DFT results

| crystal | space group | functional | hole mass (in the ab plane) [m_e] |
|---|---|---|---|
| Zn2Ga2O5 | R3m | r2SCAN | 1.6 |